| Formula | Symmetry | Functional | Result |
|---|---|---|---|
| rubidium hexafluoroantimonate (RbSbF₆) | R3̄ | HSE06 | calculated least direct gap 7.84 eV |
| MgHfS2 | P63/mmc | r²SCAN | net magnetic moment 0.00 μB per atom |